First-principles data

Formula & Space group & Theory & Result \\
\hline
CdSb2S4 & C2/m & HSE06+D3(BJ) & hole mass (harmonic mean over directions) 0.611 m_e; shear modulus (Hill average) 16.31 GPa; Young's modulus (Hill average) 42.53 GPa; highest zone-centre vibration of the computed cell 339.6 cm⁻¹; Poisson's ratio (Hill average) 0.303 \\
SrLaAg2Bi2 & P-3m1 & PBEsol & formation energy -0.61 eV per atom \\
Be2HgZnTe4 & P3m1 & PBEsol & elastic constant C13 29.41 GPa; elastic constant C33 117.4 GPa; elastic constant C44 19.63 GPa; Poisson's ratio (Hill average) 0.293; longitudinal speed of sound in a polycrystal 3.651 km/s; transverse speed of sound in a polycrystal 1.975 km/s \\
Al5As3Sb2 & Imm2 & TM & formation energy -0.24 eV per atom \\